Calculated properties

Task: estimate the r2SCAN meta-GGA result for KGeH3 (R3m).
Answer: partial charge on hydrogen from Bader analysis -0.43 e